First-principles data

formula  case  functional  remark  result
decomposition of surface-bound SiH₂Br to surface-bound SiH₂ and bromine adatom on Mo(321)  -  harmonic transition-state theory on optB88-vdW//rev-vdW-DF2  the same calculation in rev-vdW-DF2 missed its lab check on barriers  log10 of the forward rate coefficient in s⁻¹ at 200 °C 10.9; log10 of the forward rate coefficient in s⁻¹ at 300 °C 11.2; log10 of the forward rate coefficient in s⁻¹ at 400 °C 11.4; 300 °C reverse rate constant per site at unit coverages, log10(k/s⁻¹) -1.1
reaction Ru(tmm)(CO)3* + O* → Ru(tmm)(CO)2* + CO2* on Ru(10-11)  tmm: trimethylenemethane  harmonic transition-state theory on RPBE//rev-vdW-DF2  only an estimate, as no saddle converged  lg(k_f/s⁻¹) at 200 °C, site-normalised, unit coverages -6.5; lg(k_f/s⁻¹) at 300 °C, site-normalised, unit coverages -3.0; lg(k_f/s⁻¹) at 400 °C, site-normalised, unit coverages -0.6; 300 °C reverse rate constant per site at unit coverages, log10(k/s⁻¹) 2.9
RhCl(CO)₂* + B* → Rh(CO)₂* + BCl* on Rh(111) predosed to 23.8 B per nm²  in-plane cell area 1.01 nm²  harmonic transition-state theory on r²SCAN+rVV10//rev-vdW-DF2  the same calculation in rev-vdW-DF2 missed its lab check on clean surfaces' barriers; the surface itself rearranges; an adsorbed state may be short-lived; it may split as it lands; the layer has a lower arrangement that the search missed; the barrier may be too high, as the path starts above the reactants' lowest state; the layer rearranges into a lower form than its reference; the slab's lower magnetic state isn't used; may be too fast, as any rise to the separated fragments isn't counted  lg(k_f/s⁻¹) at 200 °C, site-normalised, unit coverages -9.3; lg(k_f/s⁻¹) at 300 °C, site-normalised, unit coverages -5.4; lg(k_f/s⁻¹) at 400 °C, site-normalised, unit coverages -2.7